trigonal VWS2Se2 in P3m1, using the TaWS2Se2 cell parameters | PBE+D3(BJ) | computed energy band gap 0.00 eV
LaBiAl2O6 in P4/nbm | GGA-PBEsol | computed energy band gap 2.78 eV
monoclinic Y2TaNbO8 in P2, [010] axis strained uniaxially by -1.5% | RPBE | computed energy band gap 3.53 eV
TlPbBr3 in Pm-3m, on the lattice of KPbBr3 | GGA-PBEsol | computed energy band gap 1.46 eV
trigonal CsBMo2O8 in P-3m1 | HSE06@PBE | computed energy band gap 5.15 eV
orthorhombic PbTi3O8 in Cmmm | HSE | computed energy band gap 2.51 eV
orthorhombic ordered Ge1.5Si1.5N4 in Imm2, [100] axis strained uniaxially by -1.5% | HSE06@PBE | computed energy band gap 3.36 eV
MoSTe, sheet, +2% uniaxial strain along a shortest lattice vector, other dimensions held | HSE06@PBE | computed energy band gap 1.35 eV